When β-GaSe (carriers: electrons) is calculated with a model fitted to full electron-phonon transport (PBEsol, on bands fitted to HSE06's), the best power factor with electrons, as a mean over directions, by a model fitted to full matrix elements is 7.6 μW/(cm K²).